According to r2SCAN with a full core hole, an O atom (of a hydroxyl; neighbours Ga at 1.90 Å (which has 4 O), Zn at 2.19 Å (4 O), Zn at 2.41 Å (4 O); H at 0.991 Å; 0.99 Å from the defect) at interstitial H (charge +1; as a hydroxyl; nearest metals Zn at 2.4 Å, Ga at 2.5 Å, Zn at 2.6 Å, Zn at 2.6 Å and Zn at 2.8 Å) in amorphous Ga-Zn oxide (Ga:Zn = 1:5) (remark: such values missed their lab check; a learned potential made the glass; includes a lasting rearrangement of the glass) has an O K-edge absorption onset shift relative to the same atom without the defect of 1.00 eV and an O K-edge XANES centroid shift (same atom, with defect minus without) of 0.98 eV.